Q: What does LAK on r2SCAN geometries give for an O atom (bonded to 3 In and 1 Zn; 3.37 Å from the defect) at an O vacancy (charge 0; the missing O was bonded to 3 In and 1 Zn; nearest metals In at 1.7 Å, In at 2.1 Å, Zn at 2.4 Å, In at 2.7 Å and Zn at 3.1 Å) in a-In–Ga–Zn–O with cation ratio In:Ga:Zn = 4:2:3 (remark: such values missed their lab check; a learned potential made the glass; it may ionize in a larger cell)?
A: The nuclear quadrupole coupling constant C_Q of ¹⁷O is 2.49 MHz.

Task: estimate the r2SCAN-D4//ωB97X-D3(BJ) result for the gas-phase dissociative ionization e⁻ + PHBr → PBr⁺ + H + 2 e⁻ (remark: not checked against measurements).
Answer: 0 K thermochemical limit for the reaction 12.08 eV

Task: estimate the r2SCAN+rVV10 result for an O atom (in C3H9HfO3; bonded to C and Hf; one of 3 alike) of the adsorbed product of the step Si-H* + Hf(OMe)4 → Si-Hf(OMe)3* + MeOH on 2×1-reconstructed Si(100) slab with both atoms of every dimer singly H-terminated (coverage 0.85 × 10¹⁴ cm⁻²) (remark: the product may have lower forms).
Answer: bond length d(O-C) 1.40 Å, bond length d(O-Hf) 1.90 Å and z − z(top heavy atom of the adsorbate-free surface) 3.5 Å

Task: estimate the rev-vdW-DF2 result for an adsorbed Cp layer on the Si-terminated NiSi2(111) surface (supercell area of 1.15 nm²).
Answer: work function Φ at 0.9 nm⁻² 4.52 eV, average net Bader charge on each adsorbate at 0.9 nm^-2 -0.53 e, work function Φ at 1.7 nm⁻² 4.27 eV, average net Bader charge on each adsorbate at 1.7 nm^-2 -1.06 e, work function Φ at 2.6 nm⁻² 4.26 eV and average net Bader charge on each adsorbate at 2.6 nm^-2 -1.24 e

Task: estimate the r2SCAN result for Ru substituting for Al at the Σ7 (321)[-111] symmetric tilt grain boundary in CsCl-type RuAl (3.0 solute atoms per nm²).
Answer: shortest Ru-Ru contact 2.36 Å, minimum Ru–Al separation 2.76 Å, q_Bader(Ru solute) -0.21 e and Δδ_n (normal expansion, relative to clean GB) 0.09 Å

Q: What does PBEsol give for the Σ3 (44-5)/(-2-27)[1-10] ATGB in CsCl-type IrAl (remark: not checked against measurements)?
A: The work of separation into two free surfaces is 4.47 J m-2.

Task: estimate the rev-vdW-DF2 with HSE06 band edges result for Se on O's site in alpha-Al2O3 [R-3c] (with the pure elements as reservoirs) (remark: not checked against measurements).
Answer: defect formation energy E^f for a mid-gap Fermi level 9.63 eV and lowest-formation-energy charge state at midgap 0.00 e

Q: What does rev-vdW-DF2 give for CH3CH2CHCH2 adsorbed on Rh(111)?
A: The shortest C–Rh bond length between adsorbate and surface is 2.12 Å and the longest C–C bond in the adsorbed species is 1.52 Å.

Q: What does RPBE give for Nb at the Σ11 (113)[1-10] symmetric tilt grain boundary in bcc Mo (1 solute atom per 0.99 nm²) (remark: only its sign in r2SCAN was checked against measurements)?
A: The Δ(2γ_int) per solute atom in the Rice-Wang model, solute in the as-cleaved position (negative = embrittling) is 0.44 eV.

Task: estimate the r2SCAN+rVV10 result for the reaction O-H* + HfCpCl3 → O-HfCl3* + CpH (HfCpCl3 = trichloro(cyclopentadienyl)hafnium) on Mo native oxide, modeled as a-MoO3 with 4.1 OH/nm² (surface cell area 1.46 nm²) (remark: this method missed its lab check on barriers; one patch of a glass that a learned potential made).
Answer: transition-state energy relative to the adsorbed state 1.49 eV and E_TS − E(separated reactants) 0.36 eV

Task: estimate the ωB97X-D3(BJ) result for gaseous MoCl(NMe2) (name: chloro(dimethylamido)molybdenum).
Answer: E_ZPE 2.262 eV

Q: What does rev-vdW-DF2 give for *CH3C(CH2)OH → *CH3C(CH)OH + *H over Ru(10-15)?
A: The C–H distance in the transition state, breaking bond is 1.59 Å, the ν‡ (magnitude of the imaginary frequency, fixed slab) is 853 cm⁻¹, the net QTAIM charge on the adsorbate in the transition state is -0.36 e and the zero-point energy correction to the forward activation energy is -0.15 eV.

Task: estimate the PBEsol result for Zr3Cu4Si4 [Immm, No. 71] (relaxed using the r2SCAN functional, a the shortest axis and c the longest).
Answer: v_F (Fermi-surface average) 4.11 ×10⁵ m/s

Task: estimate the r2SCAN+rVV10 result for a surface Ir atom (bonded to 9 Ir, and to C of the adsorbate; 0.1 Å above the adsorbate-free surface's top heavy atom) beside the adsorbed product of the step GaMe3 → GaMe2* + Me* on pristine iridium (111) substrate (coverage 0.98 × 10¹⁴ cm⁻²) (remark: the product may have lower forms).
Answer: lower end of the Ir–Ir bond-length range 2.71 Å, max. Ir-Ir bond distance 2.77 Å and iridium–carbon bond distance to the adsorbate 2.11 Å

Task: estimate the rev-vdW-DF2 result for CH3N adsorbed on Si/Ti-terminated Ti5Si3(0001) (remark: this method missed its lab check; the program warned about an electronic state).
Answer: formation energy taking CH4(g), NH3(g) and H2(g) as reference states -1.35 eV

Q: What does LDA on r2SCAN+rVV10 geometries give for a free-standing (001) slab of tetragonal (P42/nmc) Hf0.5Zr0.5O2 with 6 cation layers (Miller indices referred to a 3.6 × 3.6 × 5.2 Å cell, alternating Hf and Zr planes, clean surface) (remark: not checked against measurements)?
A: The surface energy γ (mean of both faces) is 1.7 J m-2, the energy with respect to the bulk monoclinic (P21/c) phase is 538.8 meV per cation, the relative energy of the parent bulk polymorph, referenced to bulk monoclinic P21/c is 84.5 meV per cation and the absolute value of the vacuum-level discontinuity across the film is 0.00 eV.

Q: What does HSE06 give for O on N's site in a stack of monoclinic ZrO2(010) between TiN(001) electrodes with 5.5 more O per nm² (in the electrode, 4.3 Å from interface 1, coordinated by 6 Ti, 9.2×10¹³ cm⁻²) (remark: one site in one model)?
A: The Bader effective charge of the O atom (negative = electrons gained) is -1.49 e.

Task: estimate the LAK on r2SCAN geometries result for an O atom (bonded to 2 Ga and 2 Zn at 1.90 to 2.18 Å) in amorphous InGaZnO4 of low density (5.53 g/cm³) (defect-free, quenched sample 2) (remark: such values missed their lab check; a learned potential made the glass).
Answer: nuclear quadrupole coupling constant C_Q of ¹⁷O -3.21 MHz

Task: estimate the ωB97M-V without VV10//ωB97X-D3(BJ) result for gaseous Ag(O2CH) (name: (formato)silver) (remark: not checked against measurements).
Answer: isotropic static electronic polarizability 6.10 Å3

Task: estimate the CCSD(T)//ωB97X-D3(BJ) result for gaseous TiF2(NH3) (name: amminedifluorotitanium) (remark: not checked against measurements).
Answer: IP_vert 6.68 eV, adiabatic ionization energy 6.41 eV, VEA 0.29 eV, AEA 0.37 eV and first VDE of the corresponding monoanion 0.38 eV

Q: What does r2SCAN+rVV10 give for w-Al0.75Sc0.25N with 6.25% O on the anion sublattice and 2.08% compensating vacancies on the cation sublattice ((0001) thin film under +2% biaxial strain, one quasirandom Al35Sc12N45O3 supercell) (remark: not checked against measurements)?
A: The c-axis longitudinal acoustic velocity with piezoelectric stiffening is 8.96 km/s.

Q: What does scalar-relativistic CCSD(T) give for the Si–Os pair (neutral atoms, isolated) (pair energy minus the sum of the isolated-atom energies, lowest state found) (remark: not checked against measurements)?
A: The interaction energy at a separation of 0.25 Å is 9921.8 eV, the interaction energy at a separation of 0.3 Å is 6331.8 eV, the interaction energy at a separation of 0.6 Å is 832.3 eV, the interaction energy at a separation of 0.7 Å is 491.8 eV and the interaction energy at a separation of 0.8 Å is 302.7 eV.

Task: estimate the HSE06 on r2SCAN geometries result for an O atom (bonded to 2 Ga and 1 Zn; 3.01 Å from the defect) at an O vacancy holding two H (charge +2; as one H on metal and a hydroxyl; the missing O was bonded to 2 In, 1 Ga and 1 Zn; nearest metals Ga at 1.7 Å, In at 2.2 Å, Zn at 2.6 Å, In at 2.7 Å and Ga at 3.7 Å) in a-In–Ga–Zn–O with cation ratio In:Ga:Zn = 1:3:2 (remark: such values missed their lab check; a learned potential made the glass; the sign means little, as η is near 1).
Answer: nuclear quadrupole coupling constant C_Q of ¹⁷O 5.16 MHz

Task: estimate the r2SCAN+rVV10 result for tetrakis(dimethylamido)hafnium adsorbed on a full inhibitor layer of 3-hexyne (bound by hexyne + H* → C6H11*; 2.7 per nm²) on a-TiO2 with an OH site density of 4.1 sites/nm² (surface cell area 1.46 nm²) (remark: not checked against measurements; one patch of a glass that a learned potential made).
Answer: energy of molecular adsorption, with negative values meaning bound -0.68 eV